DFT results

Task: estimate the rev-vdW-DF2 result for Cu(100) with one Cu atom 5.4 Å below the surface replaced by Zr.
Answer: Δz of Zr from the topmost clean-surface atoms (positive outward) -5.26 angstrom, off-site displacement of Zr 0.10 angstrom, d_min(Zr–Cu) 2.61 angstrom, Zr Bader charge 1.34 e and largest shift in a host atom's position 0.23 angstrom